Computed values

Crystal & Symmetry & Method & B/G ratio & Speed of longitudinal sound waves [km/s] & Shear wave velocity [km/s] & Mean sound velocity v$_{m}$ [km/s] & Debye characteristic temperature [K] & Minimum phonon thermal conductivity [W m⁻¹ K⁻¹] \\
\hline
Tl3VO4 & Imm2 & r²SCAN & 2.44 & 2.35 & 1.21 & 1.35 & 149 & 0.36 \\